Computed values

Compound & Symmetry & Method & Remark & Result \\
\hline
Fe$_{2}$CuAgSe$_{4}$ & I$\bar{4}$ & r²SCAN & - & mean atomic volume 22.5 Å^3/atom \\
(10$\bar{1}$0) BiAcOF$_{4}$ surface & P3m1 & r²SCAN & - & γ$_{surf}$ 0.45 J m⁻² \\
LiAl(SO$_{3}$)$_{2}$·10H$_{2}$O & P1 & HSE & - & theoretical energy gap 6.61 eV \\
K2Nd2Sb2O & I4/mmm & GGA-PBEsol & 4f moments left out & magnetic moment per atom 0.00 Bohr magnetons per atom \\
WSi$_{3}$ & Fddd & r²SCAN & without spin-orbit coupling & theoretical energy gap 0.07 eV \\
RuInO$_{4}$ & P2/c & r²SCAN & - & theoretical density 6.65 g cm⁻³; energy above the lowest-energy combination of other phases -2 meV per atom; atomisation energy per atom 4.72 eV atom⁻¹ \\
V$_{3}$Cr$_{4}$Bi$_{2}$Te$_{6}$ & P$\bar{3}$m1 & r²SCAN+rVV10 & - & theoretical energy gap 0.00 eV \\
Mn$_{2}$AcSi$_{2}$ & I4/mmm & r²SCAN & - & maximum local magnetic moment 3.62 μB; μ$_{0M}$ 0.00 T; abs((N_↑ − N_↓)/(N_↑ + N_↓)) at E$_{F}$ 0.00 %; energetic preference for ferromagnetism over the lowest-lying alternative ordering -139 meV per magnetic atom \\